Calculated properties

## In<sub>4</sub>BiSb<sub>3</sub> in I4mm, no. 107, at 1 GPa
DFT-r2SCAN results
volume per atom: 29.4 Å³ per atom

## Pt<sub>2</sub>Cd<sub>2</sub>SSe<sub>3</sub> in R3m, no. 160
optB88-vdW results
mean density of states in a window of roughly ±0.2 eV centred on E<sub>F</sub>: 0.394 states/eV per atom

## InGa3P2Sb2 in Pm
DFT-r2SCAN results
remark: without LO-TO splitting
highest phonon wavenumber at q = 0 (without LO–TO splitting): 333 1/cm

## CuInAl<sub>3</sub>GaO<sub>8</sub> in R3m, no. 160, -1.5% biaxial strain in the (0001) plane, other dimensions held
M06 results
calculated smallest direct gap: 2.397 eV

## PdIn<sub>4</sub>Sb in C2/m, no. 12
optB86b-vdW results
remark: doubtful: it includes the strain energy of another functional's geometry
heat of formation: -0.04 eV per atom

## MgAg<sub>2</sub>SiS<sub>4</sub> in Pmn2<sub>1</sub>, no. 31
WC results
remark: doubtful: it includes the strain energy of another functional's geometry
heat of formation: -0.67 eV per atom

## Li<sub>2</sub>PdF<sub>3</sub>Cl in Amm2, no. 38
r2SCAN+D3(BJ)-ATM results
remark: doubtful
average electron effective mass: 0.88 mₑ

## Mg<sub>2</sub>PbGeP<sub>4</sub> in I-4, no. 82
DFT-r2SCAN results
volume per atom: 24.2 Å³ per atom

## Ni<sub>3</sub>Pd in I4/mmm, no. 139
MACE-MPA-0 (machine-learned potential) results
bulk elastic modulus: 194 GPa

## K2CdSiO4 in I-4
MACE-MPA-0 (machine-learned potential) results
remark: doubtful: it relaxed to a cell whose proportions differ from the given one's by over 8%
bulk elastic modulus: 54 GPa

## AlSe in P63/mmc
HSE06+D3(BJ) results
remark: doubtful: it includes the strain energy of another functional's geometry
energy relative to the R3m phase: 325.1 meV atom⁻¹

## Li₂ThBr₆ in P-31m
rVV10 results
C<sub>33</sub>: 25.75 GPa
C<sub>44</sub>: 5.52 GPa
Hill-averaged Poisson ratio: 0.292

## ordered GaSb<sub>0.5</sub>As<sub>0.5</sub> in R3m, no. 160, 4 + 4 superlattice
DFT-r2SCAN results
ρ: 5.414 g/cm3
avg. NN distance r<sub>NN</sub>: 2.523 Å
a-axis length: 4.179 Å
lattice parameter c: 81.79 Å
average distance from As to its 4 nearest neighbors: 2.510 Å
average distance from Sb to its 4 nearest neighbors: 2.609 Å

## CuAsTe in Pnma
DFT (LDA) results
mean density of states in a window of roughly ±0.4 eV centred on E<sub>F</sub>: 0.194 states/eV per atom

## NbAs (niobium arsenide) in P-6m2, no. 187
DFT-PBEsol results
basal-plane ρλ: 67.31 10⁻¹⁶ Ω m²
c-axis resistivity scaling figure of merit (ρ<sub>0λ</sub>): 36.70 10⁻¹⁶ Ω m²

## SrTiPt<sub>2</sub>Ga in I-4m2, no. 119
DFT-HSE06 results
volume per atom: 20.1 Å³ per atom